{"formula": "originally bare, Si–O–Si-bridged α-quartz SiO2(0001) to which HF has been added at 4.9 per nm²", "case": "recoil ejection of SiF2 from the surface, kick along the outward normal to the group SiF2 as a whole, which has 2 Si-O bonds to the surface and whose Si lies 1.34 Å below the highest atom, 1.44 nm² cell at 0 K, one trajectory after a recoil of 17.77 eV, the departing fragment being the kicked atoms with any ligands that hung on them, less any that have broken away", "xc": "r2SCAN molecular dynamics", "remark": "may be off, as the trajectory didn't conserve energy well", "maximum restoring force on the departing fragment [eV/Å]": 9.56, "rise of the leaving fragment at the point of greatest force pulling it back [Å]": 1.14}
{"formula": "TaBr5 adsorbed on Si-terminated TaSi2(10-12) precovered with 6.5 CH3 per nm²", "case": "1.53 nm² cell", "xc": "r2SCAN+rVV10//rev-vdW-DF2", "remark": "the same calculation in rev-vdW-DF2 missed its lab check on clean surfaces; the surface itself rearranges", "E_ads (negative if bound) [eV]": -0.93}
{"formula": "F_1 on Au(111)", "xc": "r2SCAN+rVV10", "d(ad–Au), shortest, most stable site [Å]": 2.34, "h_ad at the global-minimum site (zero at the clean surface's outermost atom) [Å]": 1.40, "q_Bader at the most stable adsorption site [e]": -0.66, "unsigned Hirshfeld spin moment of the adatom in its ground-state adsorption site [μB]": 0.00, "energy cost of moving from the fcc to the hcp hollow [eV]": 0.085}
{"formula": "monoclinic HfO2", "sg": "P21/c", "case": "Nb on Hf's site next to Si on Hf's site, in its lowest form at each charge", "xc": "DFT (r2SCAN)", "remark": "not checked against measurements", "lowest eigenvalue of the elastic dipole tensor in charge state +1, with the Fermi level at the VBM (positive for lattice expansion) [eV]": -20.4, "middle of the three eigenvalues of the elastic dipole P, charge state q = +1, Fermi level pinned at the VBM, P > 0 for expansion [eV]": -3.0, "largest elastic dipole eigenvalue at charge +1, Fermi energy at the valence-band maximum (positive if the lattice expands) [eV]": 0.6}
{"formula": "corundum (alumina)", "case": "W(i), net spin 0 μB at charge 0 and 1 μB at charge -1", "xc": "hybrid DFT (HSE06)", "remark": "a lower electronic state was found; one charge is never the lowest (negative U); one vibration describes it poorly; such values missed their lab check", "electron–phonon coupling strength (Huang–Rhys factor) in charge state 0, from the geometry of charge state -1": 66, "effective phonon energy ħΩ in charge state 0, along the 0/-1 configuration coordinate [meV]": 43, "effective phonon energy ħΩ in charge state -1, along the 0/-1 configuration coordinate [meV]": 53, "PL FWHM (0 K, hole capture, initial charge -1) [eV]": 0.52}
{"formula": "bixbyite indium oxide", "sg": "Ia-3", "case": "Sc(In)–Vac(In) pair, in the lowest form on its migration path", "xc": "hybrid DFT (HSE06)", "remark": "a rival form or path lies close; not checked against measurements", "lowest eigenvalue of the elastic dipole tensor in charge state -3, with the Fermi level at the VBM (positive for lattice expansion) [eV]": 4.9, "middle of the three eigenvalues of the elastic dipole P, charge state q = -3, Fermi level pinned at the VBM, P > 0 for expansion [eV]": 6.5, "largest elastic dipole eigenvalue at charge -3, Fermi energy at the valence-band maximum (positive if the lattice expands) [eV]": 11.5}
{"formula": "MgO", "sg": "Fm-3m", "case": "B on Mg's site next to a vacancy of O, charge 0, Cs symmetry, atom: the defect's B, with 2 O and 3 Mg as neighbours", "xc": "DFT (r2SCAN)", "largest eigenvalue of the on-site force-constant matrix (all other atoms held fixed) [eV/Å²]": 16.1, "self-force constant along the middle principal axis with the rest of the lattice frozen [eV/Å²]": 14.3, "on-site force constant along the softest direction (all other atoms fixed) [eV/Å²]": 8.56}
{"formula": "the second intermediate in the aqueous oxidation of the Ge-Si bond of Ge(SiH3)F2-SiH3 (a cluster model of SiGe) by HO2⁻", "case": "3 further explicit waters, etchant at 1 mol/L, multistep oxidation; at this point: with the bond whole", "xc": "ωB97M-V/SMD//B3LYP-D4", "Wiberg bond index (WBI) for the Ge-Si bond to the departing group": 0.41, "IAO partial charge of the central Ge [e]": 0.71, "charge of the departing Si atom in the intrinsic atomic orbital basis [e]": 0.83}
{"formula": "Si–O bond cleavage in water of the SiON model cluster Si(NH2)3–OSiH3 by F⁻ accompanied by NH4⁺", "case": "3 further explicit waters, etchant at 1 mol/L, its parts already together, associative path", "xc": "ωB97M-V/C-PCM//B3LYP-D4", "remark": "this method missed its lab check; probably overstates the barrier, as another protonated group would leave first", "ΔG‡ at 25 °C (maximum rise in G from the reactants or any prior on- or off-path minimum) [kJ/mol]": 75.5, "log10 of the per-bond transition state theory rate in s⁻¹ at 25 °C with 1 M preformed etchant complex": -0.4}
{"formula": "θ-TaN(0001)-Ta termination, clean", "case": "etch step CH3F(g) → CH3 (on 3 Ta) + F (on 3 Ta) (CH3F breaking its C-F bond), 0.89 nm² cell", "xc": "r2SCAN+rVV10", "remark": "a structure isn't fully relaxed; its electronic state is in doubt; the surface is metastable, as it has a lower form", "zero-point energy correction to the transition-state energy, relative to the separated reactants [eV]": -0.06}
{"formula": "Ta (tantalum)", "sg": "P42/mnm", "case": "Fe solute", "xc": "optB86b-vdW on r2SCAN geometries", "remark": "the same calculation in r2SCAN missed its lab check", "equilibrium activation enthalpy of interstitial diffusion, with its most stable site as the zero of energy [eV]": 2.69}
{"formula": "the reaction CCHCHCHC* → CHCHCHC* + C* on Ir(111) precovered with 3.9 N per nm²", "case": "1.03 nm² cell", "xc": "rev-vdW-DF2", "remark": "not checked against measurements", "reaction energy with each species adsorbed separately [eV]": 1.22}
{"formula": "gaseous SeO(OH)2", "case": "name: dihydroxooxoselenium", "xc": "binary-encounter-Bethe (BEB) theory on G0W0 levels//ωB97X-D3(BJ)", "remark": "this method missed its lab check", "total electron ionization (EI) cross-section maximum [Å²]": 8.91}
{"formula": "Ru(EtCp)2 adsorbed on bare GaN(10-10)", "case": "coverage 0.55 per nm², intact", "xc": "r2SCAN+rVV10", "remark": "partly dissociated, with a bond stretched by over 18%", "deformation energy of the surface [eV]": 1.37, "adsorbate distortion energy [eV]": 3.88, "adsorbate-surface interaction energy relative to the deformed fragments [eV]": -7.25, "nonlocal correlation contribution to the adsorption energy (dispersion) [eV]": -0.86}
{"formula": "a-InZnO (In:Zn = 1:5)", "case": "Zn atom (bonded to 4 O; 3.99 Å from the defect) at an O vacancy (charge 0; the missing O was bonded to 4 Zn; nearest metals Zn at 1.6 Å, Zn at 1.7 Å, Zn at 1.8 Å, Zn at 2.0 Å and Zn at 3.4 Å)", "xc": "DFT (r2SCAN)", "remark": "not checked against measurements; a learned potential made the glass; with the core hole its sign may differ", "initial-state ΔBE(Zn 1s) vs. the Zn mean in the defect-free film [eV]": -0.17, "change in the atom's initial-state Zn 1s binding energy on introducing the defect [eV]": -0.23}
{"formula": "Ga-substituted Pbca ZrO2 (antipolar orthorhombic), Ga/(all cations) = 12.5%, compensating O vacancy site fraction = 3.12%", "case": "clamped to the polar phase's (001) plane at +2% biaxial strain, in its own lowest orientation, one quasi-random Zr28Ga4O62 cell", "xc": "r2SCAN+rVV10", "mean atomic charge of Ga from Bader analysis [e]": 1.99, "mean atomic charge of Zr from Bader analysis [e]": 2.68, "mean atomic charge of O from Bader analysis [e]": -1.34}